DFT results

## gas-phase dissociative electron attachment e⁻ + Mo(O)Me → MoO⁻ + CH3
ωB97M-V//ωB97X-D3(BJ) results
remark: not checked against measurements; a ground state's spin is unsure
thermochemical threshold energy at 0 K: 1.70 eV

## the gas-phase dissociative ionization e⁻ + Hf(NMe2)2(OH)2 → Hf(NMe2)(OH)2⁺ + NMe2 + 2 e⁻
r²SCAN-D4//ωB97X-D3(BJ) results
remark: not checked against measurements
thermochemical threshold energy at 0 K: 9.71 eV

## PF3⁻ + Rh(PF3) fragmentation channel in DEA to gaseous Rh(PF3)2
B2GP-PLYP-D3(BJ)//ωB97X-D3(BJ) results
remark: not checked against measurements
thermochemical threshold energy at 0 K: 1.95 eV

## gas-phase ion-pair dissociation e⁻ + SiHCl2 → SiCl2⁺ + H⁻ + e⁻
B2GP-PLYP-D3(BJ)//ωB97X-D3(BJ) results
remark: not checked against measurements
thermochemical threshold energy at 0 K: 10.98 eV

## gas-phase dissociative electron attachment e⁻ + BCl(OiPr) → BCl⁻ + OiPr
r²SCAN-D4//ωB97X-D3(BJ) results
remark: not checked against measurements
thermochemical threshold energy at 0 K: 4.23 eV

## the gas-phase dissociative ionization e⁻ + Te(SiH3)Cl → TeCl + SiH3⁺ + 2 e⁻
PBE0-D3(BJ)//ωB97X-D3(BJ) results
remark: not checked against measurements
thermochemical threshold energy at 0 K: 10.72 eV

## electron-attachment-induced CF3 loss from gas-phase C6F12O giving CF3CFC(O)CF2CF3⁻, parent molecule: perfluoro(2-methyl-3-pentanone)
r²SCAN-D4//ωB97X-D3(BJ) results
remark: not checked against measurements
thermochemical threshold energy at 0 K: -0.24 eV

## the gas-phase ion-pair formation e⁻ + SnF(dmamp) → SnF⁻ + dmamp⁺ (rearranged) + e⁻, dmamp: 1-dimethylamino-2-methyl-2-propoxo
r²SCAN-D4//ωB97X-D3(BJ) results
remark: not checked against measurements
thermochemical threshold energy at 0 K: 7.83 eV

## gas-phase dissociative ionization e⁻ + GeH2(NMe2) → GeH2 + NMe2⁺ + 2 e⁻
PBE0-D3(BJ)//ωB97X-D3(BJ) results
remark: not checked against measurements; a ground state's spin is unsure; the ion is taken intact, though it has a lower isomer
thermochemical threshold energy at 0 K: 10.81 eV

## the gas-phase dissociative ionization e⁻ + SnF2Br2 → SnF2Br⁺ + Br + 2 e⁻
r²SCAN-D4//ωB97X-D3(BJ) results
remark: not checked against measurements
thermochemical threshold energy at 0 K: 12.35 eV

## gas-phase ion-pair formation e⁻ + PCl2(NEtMe) → PCl(NEtMe)⁺ + Cl⁻ + e⁻
ωB97M-V//ωB97X-D3(BJ) results
remark: not checked against measurements
thermochemical threshold energy at 0 K: 6.44 eV

## the gas-phase ion-pair formation e⁻ + LuMe2 → LuMe⁺ + CH3⁻ + e⁻
r²SCAN-D4//ωB97X-D3(BJ) results
remark: not checked against measurements
thermochemical threshold energy at 0 K: 8.72 eV

## dissociative ionization of gaseous GeF3(NH2) by electron impact to give GeF3 + NH2⁺ + 2 e⁻
PBE0-D3(BJ)//ωB97X-D3(BJ) results
remark: not checked against measurements
thermochemical threshold energy at 0 K: 14.83 eV

## dissociative electron attachment to gas-phase SeH producing Se⁻ and H
B2GP-PLYP-D3(BJ)//ωB97X-D3(BJ) results
remark: not checked against measurements
thermochemical threshold energy at 0 K: 1.18 eV

## gas-phase DEA reaction SnClI2 + e⁻ → SnClI⁻ + I
B2GP-PLYP-D3(BJ)//ωB97X-D3(BJ) results
remark: not checked against measurements
thermochemical threshold energy at 0 K: -0.80 eV

## gas-phase dissociative ionization e⁻ + Te(OH)(OEt) → Te(OEt) + OH⁺ + 2 e⁻
r²SCAN-D4//ωB97X-D3(BJ) results
remark: not checked against measurements
thermochemical threshold energy at 0 K: 15.76 eV